Calculated properties

1. adsorbed HF on hydroxylated bixbyite-type Y$_2$O$_3$(111), 3.1 bridging OH/nm², adsorbed without dissociation, 0.52/nm²: RPA+rSE@PBEsol//r²SCAN+rVV10 (remark: not checked against measurements; at best metastable, as a reacted form is lower in r2SCAN+rVV10; a bond of the surface opens) adsorbate binding energy E$_b$ (more negative = stronger binding) -0.49 eV
2. H interstitial in an Pt(111)/amorphous Al$_2$O$_3$/Pt(111) stack, at interface 1, 1.1 Å away from the last atomic plane of the electrode, 9.9×10¹³ cm⁻²: hybrid DFT (HSE06) (remark: one site in one model; run without spin; only its sign was checked against measurements) change in n-type Schottky barrier height, ΔSBH_n (positive with rising EWF) 0.00 eV
3. a 6-atom Al cluster on bare β-Si3N4(0001), unreacted with the surface: DFT (PBEsol) (remark: the same calculation in r2SCAN+rVV10 missed its lab check; the surface is metastable, as it has a lower form; the flat form isn't level) energy of the heaped or upright form less the flat-lying form 0.68 eV
4. cubic Dy$_2$O$_3$, silicon dopant on an oxygen site (Si$_{O}$): hybrid DFT (HSE06) (remark: this charge state isn't settled) nearest-neighbour Si–O distance, charge state +3 1.67 Å, off-center displacement of Si (charge state +3) 2.45 Å, nearest-neighbour Si–O distance, charge state 0 1.81 Å, off-center displacement of Si (charge state 0) 1.45 Å, nearest-neighbour Si–Dy distance, charge state -2 2.52 Å, off-center displacement of Si (charge state -2) 0.87 Å
5. TiO$_2$/ZrO$_2$ superlattice (rutile phase, (110) stacking), alternating 3 and 1 cation layers, stress-free, space group Pm, axes of the ideal rutile cell with a ≤ b: DFT (PBEsol) (remark: the same calculation in PBEsol on the r2SCAN+rVV10 structure missed its lab check; the rutile cell can't hold a distortion that may lower it; functionals give different space groups) a-axis high-frequency permittivity ε$_∞$ 6.05, electronic dielectric constant ε$_∞$ along b 6.05, ε$_∞$ along c 7.32
6. decomposition of adsorbed Mo((CH$_3$)$_3$CN)2 to adsorbed Mo((CH$_3$)$_3$CN) and adsorbed (CH$_3$)$_3$CN on the (321) surface of molybdenum: harmonic transition-state theory on optB88-vdW//rev-vdW-DF2 (remark: the same calculation in rev-vdW-DF2 missed its lab check on barriers) log10 k$_{fwd}$ (s⁻¹) at 200 °C 6.6, log10 k$_{fwd}$ (s⁻¹) at 300 °C 7.7, log10 k$_{fwd}$ (s⁻¹) at 400 °C 8.6, log₁₀(k_−1/s⁻¹), reverse step, per site with θ = 1 for each reacting adsorbate, T = 300 °C 6.4
7. a-In–Ga–Zn–O with cation ratio In:Ga:Zn = 3:2:1, 102 O atoms, defect-free quenched configuration #1: HSE06 on r²SCAN geometries (remark: such values missed their lab check; a learned potential made the glass) absolute oxygen-17 quadrupolar coupling C_Q averaged over all oxygen atoms 3.86 MHz, magnitude of the ¹⁷O quadrupole coupling constant C_Q averaged over the 51 atoms with 3 metal nearest neighbors 4.91 MHz, magnitude of the ¹⁷O quadrupole coupling constant C_Q averaged over the 50 atoms with 4 metal nearest neighbors 2.77 MHz
8. a-In–Ga–Zn–O with cation ratio In:Ga:Zn = 2:1:1, Zn atom (bonded to 4 O at 1.89 to 2.02 Å), defect-free quenched configuration #5: LAK on r²SCAN geometries (remark: such values missed their lab check; a learned potential made the glass) ⁶⁷Zn C_Q 17.7 MHz
9. Ca + Te system (two neutral atoms in free space), lowest state found, head-on (180° c.m. scattering), c.m. energies: scalar-relativistic CCSD(T) (remark: not checked against measurements) distance of closest approach r$_0$ at E = 1000 eV 0.607 Å, distance of closest approach r$_0$ at E = 3000 eV 0.415 Å
10. gas-phase dissociative ionization e⁻ + tBuBr → CH3CBrCH3⁺ + CH3 + 2 e⁻, parent molecule: tert-butyl bromide: r²SCAN-D4//ωB97X-D3(BJ) thermochemical onset at 0 K 10.52 eV
11. [Ga(HO$_2$)(OH)(H$_2$O)$_4$]⁺ cation in water, octahedral, singlet, ligand bound by 1 O, protonated at O; ligand, in any protonation state: peroxide: B3LYP-D4/C-PCM with 12 explicit outer waters average Ga–O(ligand) bond length 1.986 Å, mean Ga–OH bond distance 1.897 Å, ⟨r(Ga–OH2)⟩ 2.054 Å, hydrogen-bond number N$_{HB}$ (donor: solute, acceptor: outer waters) 9, hydrogen-bond number N$_{HB}$ (donor: outer waters, acceptor: solute) 4
12. substrate-free (100) film of beta-Ga$_2$O$_3$ (C2/m) made up of 6 cationic layers, indexing cell: 12.2 × 3.0 × 5.8 Å, in-plane lattice: relaxed, reference area: as cut, surfaces: bare: one-shot HSE06 on r²SCAN+rVV10 orbitals and geometries (remark: not checked against measurements; the k-mesh can miss a band edge) mean electron affinity χ of the two faces, referenced to the bulk conduction band minimum 4.09 eV
13. 4H-SiC, nitrogen–carbon complex (N$_{i}$–C$_{i}$), 4H polytype, charge -1, C1 symmetry, local vibrational mode: the 6th highest of 7, in a phonon gap: DFT (r2SCAN) modal KE fraction (nearby C, lower value of 2) 0.03
14. HN(CH3)2 adsorbed on Co(0001): optB88-vdW//rev-vdW-DF2 (remark: the same calculation in rev-vdW-DF2 missed its lab check on binding energies) adsorption Gibbs free energy ΔG$_{ads}$(T, p) at T = 200 °C and p = 10 Pa, harmonic approximation 0.14 eV, adsorption Gibbs free energy ΔG$_{ads}$(T, p) at T = 300 °C and p = 10 Pa, harmonic approximation 0.40 eV, adsorption Gibbs free energy ΔG$_{ads}$(T, p) at T = 400 °C and p = 10 Pa, harmonic approximation 0.65 eV
15. CH$_2$N* → HCN* + H* on the Si-terminated NiSi$_2$(111) surface: rev-vdW-DF2 (remark: not checked against measurements) ΔE of reaction with adsorbates at infinite separation 0.51 eV
16. bare monoclinic ZrO2(-111), N atom (in C3H10NSi; bonded to H and Si, and to 2 Zr of the surface) of reacted SiMe3(NHSiMe3) (split into C3H9Si (on O) and C3H10NSi (on Zr)), coverage 0.75 per nm²: PBEsol ΔSCF on r²SCAN+rVV10 geometries (remark: not checked against measurements; other products may be lower) core-level N 1s binding-energy shift (relative to N bonded to H and 2 Si in gaseous SiMe3(NHSiMe3)) -1.16 eV
17. OH-terminated amorphous SiO$_2$ (4.1 OH nm⁻²), surface Si atom (bonded to 3 O, and to F of the adsorbate; 1.7 Å below the adsorbate-free surface's top heavy atom) beside reacted F2 (split into F (on Si) and FHO (with OH from the slab, with no bond to the surface)), surface coverage 0.69 nm⁻²: PBEsol ΔSCF on r²SCAN+rVV10 geometries (remark: its lab check passed, but had no case like this; one small patch, and a learned potential made the glass; the surface is metastable, as it has a lower form; other products may be lower) Si 2p3/2 binding energy (referenced to the vacuum level of the adsorbate-free surface, calibrated to one measured line) 108.87 eV, XPS chemical shift of Si 2p3/2 from the substrate component 0.29 eV
18. Ir (space group Fm-3m), twin lamella three spacings thick on (111), both faces together: DFT (r2SCAN) (remark: not checked against measurements) fault energy per unit area 393 mJ/m², unrelaxed fault energy 406 mJ/m²
19. splitting of surface-bound NH into adsorbed hydrogen and nitrogen atoms on Si-terminated TaSi$_2$(10$\bar{1}$2): optB88-vdW//rev-vdW-DF2 (remark: the same calculation in rev-vdW-DF2 missed its lab check; the surface itself rearranges) activation energy from the adsorbed reactant 1.51 eV
20. SrTiO$_3$/BaTiO$_3$ superlattice (perovskite structure, (001) orientation), 3 and 1 cation planes in turn, stress-free, space group Cm, pseudocubic axes a ≤ b: r²SCAN+rVV10 (remark: not checked against measurements; its symmetry isn't settled) cell parameter a 3.922 Å, b 3.922 Å, c lattice parameter 3.928 Å, unit-cell volume per formula unit (V/Z) 60.43 Å3, average cation–anion–cation bond angle between linked octahedra 175.3 degrees, greatest deviation of any interaxial angle from 90° 0.1 degrees
21. Hf$_{0.5}$Zr$_{0.5}$O$_2$ (polar orthorhombic Pca2₁) doped with Al on 6.25% of the cation sublattice and charge-balanced by vacancies on 1.56% of O sites, (001) layer strained biaxially by +1%, random alloy modelled by a single Hf$_{15}$Zr$_{15}$Al$_2$O$_{63}$ SQS, no domain walls, long axis as 1 and polarization direction as 3, fluorite taken as the nonpolar reference: DFT (PBEsol) (remark: not checked against measurements) elastic stiffness C$_{44}$ 66 GPa, elastic stiffness C$_{55}$ 50 GPa, elastic stiffness C$_{66}$ 86 GPa
22. H interstitial near the interfaces of a Hf$_{0.5}$Zr$_{0.5}$O$_2$/SiO$_2$/Si(001) gate stack, 6.5 Å deep in the Si from interface 1, upper Si(001) surface facing SiO$_2$, bonds to 2 Si at charge +1 vs. 1 Si at charge -1: hybrid DFT (HSE06) (remark: one site in one model; its depth differs with its charge; this method missed its lab check; includes rebonding) mass-weighted structural difference between the equilibrium geometries in charge states +1 and -1 5.0 amu^½ Å
23. surface step NH* + O* → OH* + N* over Ni/Si-terminated NiSi(111): rev-vdW-DF2 (remark: this method missed its lab check; a much lower path may exist) activation energy relative to the separately adsorbed reactants 1.28 eV
24. formation of the O⁺/RuF₄⁻ ion pair in electron collisions with free RuOF₄ molecules: PBE0-D3(BJ)//ωB97X-D3(BJ) (remark: not checked against measurements) thermochemical onset at 0 K 12.76 eV